First-principles data

formula & space group & functional & m$_e$* along c [m0] & a-axis electron effective mass [m0] & electron mass parallel to the b-axis [m0] \\
\hline
orthorhombic SrLa$_2$O$_4$ & Pnma & r²SCAN & 0.93 & 1.4 & 1.7 \\